crystal  space group  system  method  remark  result
amorphous In-Ga-Zn oxide (In:Ga:Zn = 1:2:1)  -  Ga atom (neighbours O at 1.85, 1.91 and 1.93 Å; nearest metal Zn at 2.96 Å; 1.78 Å from the defect) with the most spin in its sphere at an O vacancy (charge +1; the missing O was bonded to 1 In and 2 Ga; nearest metals Ga at 1.8 Å, Ga at 2.3 Å, In at 3.3 Å, In at 3.3 Å and Ga at 3.5 Å)  r²SCAN  not checked against measurements; a learned potential made the glass; this method's Ga and In couplings were 30 to 70% too small in two measured radicals; the isotropic part lacks core polarization; this form is never the stable one in HSE06  ⁶⁹Ga Fermi-contact hyperfine constant 3563 MHz; ⁶⁹Ga principal hyperfine coupling (smallest in magnitude) 3482 MHz; principal ⁶⁹Ga HFCC (middle in magnitude) 3483 MHz; ⁶⁹Ga hyperfine coupling Azz (largest-magnitude principal value) 3725 MHz
a-InGaZnO4 (cooling rate 3 K/ps)  -  O atom (bonded to 2 In, 1 Ga and 1 Zn; 2.51 Å from the defect) at interstitial H (charge -1; as a hydroxyl; nearest metals Zn at 2.3 Å, Ga at 2.3 Å, In at 2.5 Å, Ga at 2.8 Å and In at 2.8 Å)  HSE06 on r²SCAN geometries  such values missed their lab check; a learned potential made the glass; it may ionize in a larger cell; metals trap two of the electrons, and in HSE06 such forms are almost never as stable as charge +1; the sign means little, as η is near 1  NQCC C_Q for ¹⁷O 3.00 MHz
pristine RuAl(110)  -  C atom (bonded to H and 2 C, and to Ru of the surface; one of 2 alike) of intact adsorbed CoCp2, adsorbate coverage of 1.00 per nm²  r²SCAN ΔSCF on r²SCAN+rVV10 geometries  not checked against measurements; partly dissociated, with a bond stretched by over 18%; at best metastable, as a reacted form is lower  C 1s CLS relative to C coordinated to 4 H in an isolated CH4 molecule, with the pre-adsorption surface work function added -2.19 eV; carbon 1s chemical shift (initial-state part, relative to carbon bonded to 4 H in CH4 vapour, after adding the work function of the surface without adsorbates) 2.02 eV; final-state (FS) term of the C 1s CLS (ref. C bound to 4 H in CH4 gas, adsorbate-free surface WF added) -4.21 eV
a-InGaZnO (In:Ga:Zn = 3:2:1)  -  In atom (bonded to 5 O; 3.75 Å from the defect) at interstitial H (charge -1; as a hydroxyl; nearest metals In at 2.6 Å, In at 2.7 Å, In at 2.9 Å, In at 2.9 Å and Ga at 3.2 Å)  LAK on r²SCAN geometries  such values missed their lab check, which had only other elements; a learned potential made the glass; it may ionize in a larger cell; metals trap two of the electrons, and in HSE06 such forms are almost never as stable as charge +1  quadrupole coupling constant C_Q of ¹¹⁵In -341 MHz
Ag  Fm-3m  free-standing 3.08 nm thick (111) film, 13 atomic layers  r²SCAN  -  N(EF) 0.267 states/(eV atom)
a-SiO2 slab with 4.1 surface OH per nm²  -  reaction O-[C6H15Si]* + HfCl4 → O-HfCl3* + [C6H15Si]Cl at a full inhibitor layer of butyl(dimethylamino)dimethylsilane (bound by SiMe2(nBu)(NMe2) + H* → SiC6H15* + C2H7N; 2.1 per nm²), less one molecule per cell,, supercell area of 1.45 nm²  r²SCAN+rVV10  not checked against measurements; one patch of a glass that a learned potential made; the slab has a lower form  apparent barrier (transition state vs. separated reactants) 0.61 eV; activation energy from the adsorbed state 1.54 eV; reaction energy from the separated reactants to the adsorbed products -0.53 eV; reaction energy from the separated reactants to the separated products -0.08 eV
the gas-phase ion-pair formation e⁻ + PbO2 → PbO⁺ + O⁻ + e⁻  -  -  CCSD(T)//ωB97X-D3(BJ)  not checked against measurements; some of this molecule's thresholds have a large triples correction  thermochemical threshold at 0 K 9.63 eV
the gas-phase reaction GeCl3(Me-amd) → GeCl3 + Me-amd  -  Me-amd: N,N'-dimethylacetamidinato  ωB97M-V//PBE0-D3(BJ)  not checked against measurements; unsure, as CCSD(T) disagrees  BDE_298 318.0 kJ mol⁻¹; reaction Gibbs energy, ΔrG, at T = 298 K and p = 1 bar 260 kJ mol⁻¹; reaction Gibbs energy, ΔrG, at T = 500 K and p = 1 bar 219 kJ mol⁻¹; reaction Gibbs energy, ΔrG, at T = 700 K and p = 1 bar 178 kJ mol⁻¹
supported W_3 cluster on a single layer of WS2  -  most stable structure located, not reacted with the substrate  PBEsol  the same calculation in r2SCAN+rVV10 missed its lab check; rests on an intact structure that is metastable against reacting with the surface; the flat form isn't level  island binding energy per atom with respect to well-separated adatoms (> 0 if bound) 2.78 eV; E/atom above the bulk metal 4.49 eV; cluster binding energy per atom with respect to atoms in vacuum (> 0 if bound) 4.65 eV
O_i at an asymmetric Σ27 GB in bcc W ((1 -4 1)/(-11 -4 5), 35.4°)  -  rank 29 among 88 sites, lowest MLIP energy first, solute density 0.78 nm⁻²  r²SCAN  not checked against measurements; the solute changed the boundary's structure  E_seg relative to the most stable site in bulk W (negative if bound) -2.46 eV
otherwise H-covered AlN(0001)  -  reaction NH2* + H* → NH* + H2(g) (elimination from an adsorbed fragment; the group's H leaves with the other site's H) at two neighbouring top atoms (Al-NH2 and Al-H), H on three top atoms in four, 1.00 nm² cell  rev-vdW-DF2//r²SCAN+rVV10  not checked against measurements; the surface rearranged as it relaxed  net reaction energy to the desorbed, separated products 0.82 eV; ΔEr to the adsorbed product state, prior to desorption 0.52 eV; desorption energy of the volatile product 0.30 eV
interstitial hydrogen in amorphous indium zinc oxide (In:Zn = 2:1)  -  mean across sites  HSE06 (relaxed in HSE06)  a learned potential made the glass; not checked against measurements; in r2SCAN it would probably ionise first at some sites; a larger cell would probably lower r2SCAN's barrier at some sites  minimum one-step diffusion barrier for H hopping between metal neighbors in the -1 charge state 0.97 eV
the reaction cyclo[C(CH2CH3)(Si)CHCHCHCH]* → (EtCp)* + Si* on Ru/Si-terminated CsCl-type RuSi(110)  -  -  harmonic transition-state theory on rev-vdW-DF2  this method missed its lab check on barriers  log10(kf/s⁻¹) at 200 °C 7.3; log10(kf/s⁻¹) at 300 °C 8.5; log10(kf/s⁻¹) at 400 °C 9.3; lg(k_rev/s⁻¹) at 300 °C, site-normalised, unit coverages 9.0
2,2,6,6-tetramethyl-3,5-heptanedione (enol) adsorbed on hydroxylated monoclinic ZrO2(-111), with 4.5 bridging OH per nm²  -  intact molecule, surface coverage 0.56 nm^-2  r²SCAN+rVV10  not checked against measurements; at best metastable, as a reacted form is lower in r2SCAN+rVV10  energy of adsorption, negative when adsorption is favorable -1.38 eV
wurtzite GaN  P63mc  Co on Ga's site, charge -1, spin 3/2, about C3v symmetry, nucleus: Ga with 4 N at 1.91 to 1.96 Å, 3.18 Å from the atom with the most spin, mean of 6 alike  DD-PBE0 on HSE06 geometries  the isotropic part lacks core polarization  ⁶⁹Ga isotropic hyperfine coupling 3.17 MHz; dipolar hyperfine coupling T(⁶⁹Ga) (A∥ = A_iso + 2T) -0.50 MHz
a free-standing (010) film of 4 cation layers cut from non-polar orthorhombic (Pbcn) Hf0.5Zr0.5O2  -  indexed on a 4.9 × 5.7 × 5.2 Å cell, Hf and Zr in alternate planes, bare  r²SCAN+rVV10  not checked against measurements; the k-mesh can miss a band edge  higher of the two faces' vacuum levels minus the valence band edge energy 7.27 eV; ionization energy (IE) on the side with the lower vacuum energy 7.10 eV; χ (face with higher E_vac) 2.98 eV; EEA on the low-vacuum-level side of the slab 2.81 eV; calculated E_gap (counting any surface states) 4.29 eV
the gas-phase dissociation RhO → Rh + O  -  -  CCSD(T)//ωB97X-D3(BJ)  not checked against measurements; some of this molecule's thresholds have a large triples correction; a ground state's spin is unsure; an atom's spin-orbit lowering may be too small  bond cleavage energy at 0 K 4.11 eV
the reaction MoO2Cl2* + AlH2* → AlH2Cl* + MoO2Cl* on Mo(110)  -  -  RPBE//rev-vdW-DF2  close to its periodic image, so may depend on the cell's size; only an estimate, as no saddle converged  barrier height from the separately adsorbed reactants 0.56 eV
wurtzite ZnO  P63mc  Sb on Zn's site, in its lowest form at each charge  HSE06  it may have changed its form; not checked against measurements  ΔE_form (-2% biaxial strain, (001) plane, q = +1, EF at VBM) 145 meV; ΔE_form (+2% biaxial strain, (001) plane, q = +1, EF at VBM) -307 meV
Si-H bond oxidation by H2O2 in aqueous solution (Si cluster model SiH(SiH3)2-H)  -  3 additional explicit water molecules, 1 M etchant, single-step oxidation, alternative to the lowest pathway found  DLPNO-CCSD(T)/CBS//B3LYP-D4 plus ωB97M-V/SMD solvation  this method missed its lab check; a closed shell was kept, though an open one is lower  activation free energy at 25 °C (largest rise from the reactants or any earlier minimum) 151.5 kJ mol⁻¹
the reaction HCl* + O* → OH* + Cl* on Mo/N-terminated β-Mo2N(001)  -  -  harmonic transition-state theory on rev-vdW-DF2  this method missed its lab check on barriers; no saddle, as the path falls straight to the products  lg(k_rev/s⁻¹) at 300 °C, site-normalised, unit coverages 0.9
rutile TiO2  -  (100) film strained 25% of the way to the lattice of IrO2, space group P42/mnm  r²SCAN+rVV10  not checked against measurements; its symmetry isn't settled  strain energy relative to the unstrained cell 12.2 meV per formula unit; average in-plane normal stress (positive in tension) 3.4 GPa; film in-plane strain set through the basal cell parameter (positive in tension) -0.60 %; in-plane strain εc imposed through lattice constant c (tensile > 0) 1.78 %
first transition state in the aqueous cleavage of the Si-C bond of SiF3-CH(SiH3)2 (a cluster model of SiC or SiCO) by F⁻  -  3 further explicit waters, etchant at 1 mol/L, associative path; at this point: Si-F forms and Si-O forms  B3LYP-D4/C-PCM  -  Si(central)–C(leaving) bond length 1.861 angstrom; magnitude of the imaginary frequency ν‡ 92 cm^-1
the first intermediate in the aqueous cleavage of the Si-O bond of Si(OH)3-OAs(OH)2 (a cluster model of arsenic-doped oxide) by water (helped by H3PO4)  -  3 further explicit waters, etchant at 1 mol/L, associative path; at this point: adduct  ωB97M-V/SMD//B3LYP-D4  -  WBI of the Si–O bond to the leaving group 0.59; net atomic charge of the silicon centre from intrinsic atomic orbitals 1.85 e; net atomic charge of the leaving O from IAO population analysis -0.96 e
dissociative attachment process e + AsHF2 → F + AsHF⁻ in the gas phase  -  -  CCSD(T)//ωB97X-D3(BJ)  not checked against measurements  thermochemical threshold at 0 K 3.44 eV
the gas-phase reaction Hf(OiPr)4 + H2O → Hf(OH)(OiPr)3 + iPrOH  -  -  PBE0-D3(BJ)  not checked against measurements; the saddle lies below the separated products; the reactants first form a complex; the barrier from the reactants' complex may be much higher  ΔH‡ (298 K), one step, relative to separated reactants -16.7 kJ mol⁻¹; S(TS) − ΣS(separated reactants) at 298 K and 1 bar, one step -194 J/(mol K)
gas-phase reaction TiI(OMe)3 → Ti(OMe)3 + I  -  -  PBE0-D3(BJ)  -  BDE_298 274.6 kJ mol⁻¹; reaction entropy at 298 K and 1 bar 171 J/(mol K)
amorphous InZnO_x (In/Zn = 5/1)  -  O atom (neighbours In at 2.10 Å (which has 5 O), In at 2.25 Å (4 O), In at 2.41 Å (6 O), In at 2.42 Å (6 O); 2.83 Å from the defect) at an O vacancy (charge +1; the missing O was bonded to 3 In; nearest metals In at 2.1 Å, In at 2.5 Å, In at 2.6 Å, In at 3.1 Å and In at 3.3 Å)  r²SCAN  a learned potential made the glass; it may ionize in a larger cell; this form is never the stable one in HSE06  s-projected atomic spin population (PAW sphere) 0.008 electrons; p-electron spin moment of the atom within its PAW sphere 0.073 electrons
the aqueous cleavage of the Si-N bond of Si(NH2)2F-NH2 (a cluster model of silicon nitride) by H3PO4  -  3 further explicit waters, etchant at 1 mol/L, associative path  r²SCAN-D4/SMD//B3LYP-D4  this method missed its lab check  relative Gibbs energy of intermediate 3 (adduct, 25 °C, separated reactants = 0) -63.1 kJ mol⁻¹; Gibbs free energy change from the separated reactants to the fourth intermediate (an adduct) at 25 °C -91.2 kJ mol⁻¹; free energy at 25 °C of the 5th transition state, with 3 H transfers, taking the separated reactants as zero -89.5 kJ mol⁻¹; ΔG(INT5, adduct) at 25 °C relative to separated reactants -130.9 kJ mol⁻¹; ΔG‡ of the Si-N bond-breaking transition state TS6 with respect to the separated reactants at 25 °C -87.3 kJ mol⁻¹; ΔGPC relative to isolated reactants (T = 25 °C) -130.6 kJ mol⁻¹
Si(001)-(2×1) with all other surface sites capped by H  -  reaction CH3* + H* → CH4(g) (recombinative desorption) at neighbouring atoms of two dimers in one row (Ge-CH3 and Ge-H), surface supercell of 2.36 nm²  HSE06-D3(BJ)//r²SCAN+rVV10  r2SCAN+rVV10 missed its lab check on barriers; a state with two lone dangling bonds may have a lower, spin-polarized form  reaction barrier referenced to the starting point of the path 2.60 eV; reverse activation energy from the adsorbed products 1.36 eV
a-InGaZnO (In:Ga:Zn = 1:3:2)  -  O atom (bonded to 1 In, 1 Ga and 2 Zn; 3.71 Å from the defect) at an O vacancy holding one H (charge +1; as H on metal; the missing O was bonded to 1 In, 1 Ga and 2 Zn; nearest metals Ga at 1.8 Å, Zn at 1.9 Å, In at 2.4 Å, Zn at 2.6 Å and Ga at 3.6 Å)  HSE06 on r²SCAN geometries  such values missed their lab check; a learned potential made the glass  NQCC C_Q for ¹⁷O -2.88 MHz
the gas-phase dissociative electron attachment e⁻ + TaCl3(OtBu) → TaCl3⁻ + OtBu  -  -  B2GP-PLYP-D3(BJ)//ωB97X-D3(BJ)  not checked against measurements; a ground state's spin is unsure  thermochemical threshold at 0 K 3.65 eV